1. KMgPO4 in P21: r²SCAN optical dielectric constant calculated with r2SCAN 2.29
2. NaThAgAs2 in P-3m1: r²SCAN optical dielectric constant calculated with r2SCAN 11.41